We ran HSE06 at r2SCAN's lattice on boron on the germanium site paired with a silicon-site vacancy in zinc-blende SiGe (an ordered alloy, charge -1, C3v symmetry, local vibrational mode: the highest of 3, 2-fold degenerate) (remark: the ground state's spin is unsure; another spin is lower in r2SCAN) and found that its harmonic wavenumber (64-site cell, one k-point) is 696 cm-1.

We ran DD-r2SCAN on Sb on Al's site in rhombohedral LaAlO3 in R-3c (in its lowest form at each charge) (remark: rough, as the host's stress is far from linear; not checked against measurements) and found that its pressure coefficient of the transition level's height above the valence band (+2/0) is 37 meV/GPa and its pressure coefficient of the transition level's depth below the conduction band (+2/0) is -45 meV/GPa.